Calculated properties

* the gas-phase abstraction Nb(CH3)3Cl2 + CH3 → Nb(CH3)3Cl + CH3Cl: ωB97X-D3(BJ) charge on Nb in the first product from Hirshfeld population analysis 0.73 e, distance between the newly bonded C and Cl atoms in the second product 1.77 Å, MBO(C–Cl) for the new bond in the second product 0.97, q_Hirshfeld(C) in product 2 -0.08 e